Calculated properties

PBEsol predicts that rhombohedral Al₇P₂As₃Bi₂ (R3m) has a formation energy of -0.25 eV/atom.
r2SCAN+rVV10 gives tetragonal CaPd₂SiAs (I4mm) a volume of 17.8 Å³/atom.